DFT results

Q: What does transition-state theory on rev-vdW-DF2//r2SCAN+rVV10 give for 1-hexyne adsorbed on bare Mo(110) (1.12 nm² cell) (remark: this method missed its lab check on desorption)?
A: The Arrhenius activation energy of molecular desorption (250 °C) is 4.25 eV, the log10 of the rate constant of molecular desorption in s⁻¹ (150 °C) is -31.4, the log10 of the rate constant of molecular desorption in s⁻¹ (250 °C) is -21.7, the log10 of the rate constant of molecular desorption in s⁻¹ (350 °C) is -15.2 and the log10 of the rate constant of molecular desorption in s⁻¹ (450 °C) is -10.5.